a-InGaZnO4 model prepared by cooling at 3 K/ps, Zn atom (bonded to 4 O; 3.52 Å from the defect) at interstitial H (charge -1; as H on metal; nearest metals Zn at 1.6 Å, Zn at 1.8 Å, Ga at 3.0 Å, Zn at 3.4 Å and Zn at 3.4 Å) by r2SCAN meta-GGA (remark: such values missed their lab check; a learned potential made the glass; usually not the lowest form at this charge; includes a lasting rearrangement of the glass) → ⁶⁷Zn NQCC (C_Q) -23.6 MHz, η (EFG) 0.88
a-SiO2 (4.1 OH/nm²), reaction Ru(chd)(CO)3 → Ru(chd)(CO)2* + CO (Ru(chd)(CO)3 = tricarbonyl(1,3-cyclohexadiene)ruthenium) at a full inhibitor layer of acetic acid (bound by AcOH + OH* → C2H3O2* + H2O; 3.4 per nm²), 1.45 nm² cell by r²SCAN+rVV10 (remark: one patch of a glass that a learned potential made; the slab has a lower form) → Ru–O distance of the forming or breaking bond in the activated complex 3.17 Å, Ru–C distance of the forming or breaking bond in the activated complex 3.77 Å